K2Na2O4Th (C2/m, #12) by r2SCAN → r2SCAN gap without the coupling 2.43 eV
AuZnZr (P-6m2, #187) by r2SCAN → width of hyperbolic range 0.00 eV, mean interband ε2 from 800 to 2500 nm 33